First-principles data

Q: What does PBEsol give for the (100) surface of V-Co compound V7Co (I4/mmm) (10.3 Å thick film)?
A: The surface energy is 2.87 J/m2.

Q: What does PET-MAD-S 1.6 (machine-learned potential) give for the (010) surface of Y3Ru2Ge4 (C2/m) (4.3 Å film)?
A: The surface energy is 1.53 J/m2.

Q: What does PBEsol give for the (100) surface of TiCoGe2 (P4/nmm) (9.2 Å film)?
A: The surface energy is 1.92 J/m2.

Q: What does EAM (force field) give for the (101) surface of TaPt (P4/mmm) (9.2 Å film)?
A: The surface energy is 1.77 J/m2.

Task: estimate the LDA result for the Y2PTe(11-20) surface (R-3m) (6.1 Å thick film) (remark: doubtful: it includes the strain energy of another functional's geometry).
Answer: surface energy 1.38 J/m2

Q: What does WC give for the (100) surface of SrGaN (P4/nmm) (3.8 Å film) (remark: doubtful: it includes the strain energy of another functional's geometry)?
A: The surface energy is 0.76 J/m2.

Q: What does PBEsol give for the (010) surface of SrNiF4 (strontium nickel fluoride) (Cmc21) (7.2 Å thick film) (remark: not the ground state)?
A: The surface energy is 0.36 J/m2.

Task: estimate the SOGGA result for the (100) surface of La-Ag-Al compound LaAg2Al2 (I4/mmm) (9.0 Å thick film) (remark: doubtful: it includes the strain energy of another functional's geometry).
Answer: surface energy 1.32 J/m2

Task: estimate the r²SCAN result for the (100) surface of CsPb2Cl5 (cesium lead chloride) (Immm) (6.5 Å thick film).
Answer: surface energy 0.24 J/m2

Q: What does r²SCAN give for the Ba2N2F(010) surface (C2/c) (6.2 Å thick film)?
A: The surface energy is 0.64 J/m2.

Q: What does r²SCAN give for the (010) surface of Sc-Ga-Al compound ScGaAl (Pnma) (8.1 Å thick film)?
A: The surface energy is 1.46 J/m2.

Task: estimate the LDA result for the (11-20) surface of SnSi8C (R3m) (5.6 Å film) (remark: doubtful: it includes the strain energy of another functional's geometry).
Answer: surface energy 0.98 J/m2

Q: What does HSE06 give for the (110) surface of Ba3Zn4Ge2 (barium zinc germanide) (C2/m) (16.5 Å thick film) (remark: doubtful: it includes the strain energy of another functional's geometry)?
A: The surface energy is 0.75 J/m2.

Task: estimate the optB88-vdW result for the Ag2HgGeSeTe3(010) surface (Cm) (13.3 Å thick film) (remark: doubtful: it includes the strain energy of another functional's geometry).
Answer: surface energy 0.48 J/m2

Task: estimate the mBEEF result for the (110) surface of W-Mn-Ga compound WMn2Ga (Fm-3m) (4.1 Å thick film) (remark: doubtful: it includes the strain energy of another functional's geometry).
Answer: surface energy 1.75 J/m2

Task: estimate the r²SCAN result for the (100) surface of BaCoRhGe2 (I-4m2) (8.1 Å film).
Answer: surface energy 1.16 J/m2

Q: What does LDA give for the (110) surface of Sc-Ni-Zn compound Sc3NiZn2 (P4/mmm) (4.6 Å thick film) (remark: doubtful: it includes the strain energy of another functional's geometry)?
A: The surface energy is 1.74 J/m2.

Task: estimate the PBEsol result for the (001) surface of Y3Sc2 (C2/c) (4.1 Å film).
Answer: surface energy 1.31 J/m2

Q: What does LDA give for the (110) surface of Ag-Cu-In-Bi compound AgCuIn2Bi2 (F222) (7.2 Å thick film) (remark: doubtful: it includes the strain energy of another functional's geometry)?
A: The surface energy is 0.60 J/m2.

Task: estimate the PBEsol result for the (110) surface of Ca2Ti3O8 (C2/m) (10.4 Å film).
Answer: surface energy 0.89 J/m2

Q: What does MACE-MPA-0 (machine-learned potential) give for the (010) surface of TiMnSb (titanium manganese antimonide) (Pnma) (3.8 Å thick film)?
A: The surface energy is 1.06 J/m2.

Q: What does HSE06 give for the ordered Mg0.5Hg0.5Se(100) surface (Pna21) (14.8 Å thick film)?
A: The surface energy is 0.28 J/m2.

Task: estimate the EAM (force field) result for the L12 Au3Cu(311) surface (4.8 Å thick film).
Answer: surface energy 1.44 J/m2

Q: What does SevenNet-l3i5 (machine-learned potential) give for the (11-20) surface of Co-Pd-Ni compound Co2Pd3Ni2 (R3m) (6.5 Å thick film)?
A: The surface energy is 1.58 J/m2.

Task: estimate the PBEsol result for the (010) surface of TiAlV2C4 (titanium aluminum vanadium carbide) (C2/m) (5.9 Å thick film).
Answer: surface energy 3.22 J/m2

Task: estimate the PBEsol result for the (110) surface of V2AuS4 (vanadium gold sulfide) (Imm2) (9.2 Å thick film).
Answer: surface energy 1.10 J/m2

Q: What does SevenNet-l3i5 (machine-learned potential) give for the ordered GeS0.5Te0.5(010) surface (P21/m) (4.0 Å thick film)?
A: The surface energy is 0.09 J/m2.

Q: What does r²SCAN give for the (11-20) surface of AuInSb (gold indium antimonide) (P3m1) (12.2 Å thick film)?
A: The surface energy is 0.57 J/m2.

Task: estimate the SOGGA result for the (100) surface of Pt-Pb compound PtPb2 (I4/mcm) (10.5 Å thick film) (remark: doubtful: it includes the strain energy of another functional's geometry).
Answer: surface energy 0.61 J/m2

Q: What does AM05 give for the (110) surface of Sc3CP (Cmcm) (6.6 Å film) (remark: doubtful: it includes the strain energy of another functional's geometry)?
A: The surface energy is 1.89 J/m2.

Q: What does vdW-DF-cx give for the (100) surface of Mg-Hf-Ni compound MgHf2Ni2 (P4/mbm) (3.6 Å thick film) (remark: doubtful: it includes the strain energy of another functional's geometry)?
A: The surface energy is 2.14 J/m2.

Task: estimate the EAM (force field) result for the (110) surface of TiPt2Al (P4/mmm) (6.0 Å film).
Answer: surface energy 1.69 J/m2